First-principles data

| Compound | Symmetry | Case | Theory | Remark | Result |
|---|---|---|---|---|---|
| Pt4MgCa2Si3 | No. 115 | In incorporated on the Si sublattice (4-fold site), 1/12 substitution | HSE06 | - | mean density of states in a window of roughly ±0.4 eV centred on E_F 0.376 states/eV per atom |
| SnGa3Au4Ba2 | No. 115 | - | SOGGA11 | - | mean density of states in a window of roughly ±0.4 eV centred on E_F 0.474 states/eV per atom |
| Sc3Pd2Al3Si | P31m | Au substituting for Pd, 1 in 12 | PBEsol | - | mean density of states in a window of roughly ±0.4 eV centred on E_F 0.496 states/eV per atom |
| NiAs-type nickel polonide | - | - | HSE06 | - | mean density of states in a window of roughly ±0.4 eV centred on E_F 0.420 states/eV per atom |
| InCu10La | No. 47 | neutral vacancy on the Cu sublattice (site 4 of 5), supercell size: 24 atoms | PBEsol | - | mean density of states in a window of roughly ±0.4 eV centred on E_F 0.416 states/eV per atom |
| BiIn2Ca | No. 123 | - | vdW-DF3-opt2 | - | mean density of states in a window of roughly ±0.4 eV centred on E_F 0.462 states/eV per atom |
| GaPtGe | No. 216 | neutral vacancy on the Ga sublattice, supercell size: 24 atoms | PBEsol | doubtful | mean density of states in a window of roughly ±0.4 eV centred on E_F 0.395 states/eV per atom |
| Ni5Si3 | No. 193 | Fe incorporated on the Ni sublattice (8-fold site), 1/20 substitution | AM05 | - | mean density of states in a window of roughly ±0.4 eV centred on E_F 0.392 states/eV per atom |
| RuCo2Ni3Al6 | I4mm | neutral Al vacancy (site 3 of 3), 24-atom cell | PBEsol | - | mean density of states in a window of roughly ±0.4 eV centred on E_F 0.508 states/eV per atom; net spin magnetisation per cell 0.000 Bohr magnetons; maximum spin magnetic moment on a single atom 0.000 Bohr magnetons |
| Sr2Pd6Ge3 | P31m | - | PBEsol | - | mean density of states in a window of roughly ±0.4 eV centred on E_F 0.487 states/eV per atom |
| BiAg2SrF8 | No. 2 | neutral vacancy on the Ag sublattice, supercell size: 36 atoms | r2SCAN | doubtful: the average over energy may be far from the value at the Fermi level itself, and can even change the other way | mean density of states in a window of roughly ±0.4 eV centred on E_F 0.406 states/eV per atom |
| CoTa6C3S6 | No. 12 | neutral vacancy on the C sublattice (site 1 of 2), supercell size: 32 atoms | r²SCAN+rVV10 | - | mean density of states in a window of roughly ±0.4 eV centred on E_F 0.366 states/eV per atom; spin polarisation near the Fermi level -5.85 %; net spin magnetisation per cell 3.111 Bohr magnetons; maximum spin magnetic moment on a single atom 1.775 Bohr magnetons |